First-principles data

LaYC4 (C2/m); r2SCAN; lightness (L*): 89; CIE 1976 a* coordinate: -5; b* coordinate in CIELAB colour space: 47; chroma C*: 47
tetragonal CaAu6Ge2 (P4/mmm, no. 123); r2SCAN; lightness (L*): 82; CIE 1976 a* coordinate: 2; b* coordinate in CIELAB colour space: 2; chroma C*: 3
LiSi (I41/a); r2SCAN; lightness (L*): 77; CIE 1976 a* coordinate: -1; b* coordinate in CIELAB colour space: 1; chroma C*: 2
orthorhombic ZrNb2B4 (Immm, no. 71); r2SCAN; lightness (L*): 77; CIE 1976 a* coordinate: 2; b* coordinate in CIELAB colour space: 4; chroma C*: 4